Computed values

atomic N coadsorbed with 11.0 preadsorbed F atoms per nm² on Ir(211), supercell area of 1.09 nm²; rev-vdW-DF2 (remark: the layer rearranges into a higher form than its reference, and a lower one may exist); net Bader charge on the adsorbate: -0.53 e; work function change on adsorption: 0.14 eV; highest harmonic wavenumber of the adsorbate: 695 cm-1
Al(N(CH3)2)I adsorbed on Al-terminated γ-TiAl(110); rev-vdW-DF2; net Bader charge on the adsorbate: -0.72 e; work function change on adsorption (one adsorbate per 1.37 nm²): -0.11 eV; highest harmonic wavenumber of the adsorbate: 2987 cm-1
cyclic surface species [C(C(C)(CH2))CH(O)CC(C)CHCH] on Ru(0001); rev-vdW-DF2; net Bader charge on the adsorbate: -1.95 e; work function change on adsorption (one adsorbate per 1.59 nm²): -0.40 eV; highest harmonic wavenumber of the adsorbate: 3102 cm-1
SiH(NMe2)3 adsorbed on α-cristobalite SiO2(101) with 2.4 OSiMe3 and 2.4 OH per nm², coverage 0.61 per nm², intact; r2SCAN+rVV10 (remark: distant slab atoms move, so it may depend on the cell's size; one of several forms of this termination); net Bader charge on the adsorbate: 0.07 e; vacuum level shift on adsorption: -0.24 eV
CH3CH(CH2)CH3 adsorbed on Al-terminated RuAl(100); rev-vdW-DF2; net Bader charge on the adsorbate: -0.84 e; work function change on adsorption (one adsorbate per 1.07 nm²): 0.18 eV; highest harmonic wavenumber of the adsorbate: 2990 cm-1
adsorbed CH3N on Si-terminated CoSi2(111); rev-vdW-DF2; net Bader charge on the adsorbate: -1.02 e; work function change on adsorption (one adsorbate per 1.12 nm²): -0.43 eV; highest harmonic wavenumber of the adsorbate: 2975 cm-1
adsorbed CH3CC on Si-terminated NbSi2(10-12); rev-vdW-DF2; net Bader charge on the adsorbate: -2.24 e; work function change on adsorption (one adsorbate per 1.53 nm²): -0.21 eV; highest harmonic wavenumber of the adsorbate: 2994 cm-1
HfCl4/(2×2)-O/Pt(111) with a quarter monolayer of fcc-site O, associative (non-dissociative) adsorption at 0.94 nm⁻²; r2SCAN+rVV10 (remark: a bond of the surface opens); net Bader charge on the adsorbate: 0.31 e; work function change on adsorption: 0.25 eV
CH3CH(CH3)NC(CH3)N* on Co/Si-terminated CoSi(100); rev-vdW-DF2; net Bader charge on the adsorbate: -1.18 e; work function change on adsorption (one adsorbate per 1.17 nm²): -0.78 eV; highest harmonic wavenumber of the adsorbate: 3033 cm-1
H_ad on Mo(321); rev-vdW-DF2; net Bader charge on the adsorbate: -0.46 e; work function change on adsorption (one adsorbate per 1.11 nm²): 0.10 eV; highest harmonic wavenumber of the adsorbate: 1263 cm-1
H2 adsorption on Ge(100)-2×1 with a single H on each atom of every dimer, associative (non-dissociative) adsorption at 0.78 nm⁻²; r2SCAN+rVV10; net Bader charge on the adsorbate: -0.01 e; vacuum level shift on adsorption: 0.00 eV
CH2C(CH)O on Ni(111); rev-vdW-DF2; net Bader charge on the adsorbate: -0.91 e; work function change on adsorption (one adsorbate per 0.85 nm²): -0.38 eV; highest harmonic wavenumber of the adsorbate: 3049 cm-1
NiCp adsorbed on Al/Ni-terminated NiAl(110) precovered with 1.8 Ni(Cp) per nm², 1.64 nm² cell; rev-vdW-DF2; net Bader charge on the adsorbate: -0.63 e; work function change on adsorption: -0.02 eV; highest harmonic wavenumber of the adsorbate: 3169 cm-1
GeH4 adsorbed on bare NiSi(010), in the setting Pnma, whose b is the shortest axis, coverage 0.89 per nm², intact; r2SCAN+rVV10 (remark: partly dissociated, with a bond stretched by over 18%; the thin slab distorts; the surface is metastable, as it has a lower form; at best metastable, as a reacted form is lower in r2SCAN+rVV10); net Bader charge on the adsorbate: -0.09 e; work function change on adsorption: -0.27 eV
CHCHCHCC adsorbed on Si-terminated PtSi(011) (axes b < a < c); rev-vdW-DF2 (remark: the surface itself rearranges); net Bader charge on the adsorbate: -2.28 e; work function change on adsorption (one adsorbate per 1.58 nm²): -0.29 eV; highest harmonic wavenumber of the adsorbate: 3082 cm-1
SiMe3(NHSiMe3) adsorbed on β-Si3N4(0001) with 6.0 OH and 6.0 NH per nm², associative (non-dissociative) adsorption at 0.67 nm⁻²; r2SCAN+rVV10 (remark: the surface is metastable, as it has a lower form); net Bader charge on the adsorbate: 0.09 e; vacuum level shift on adsorption: -0.78 eV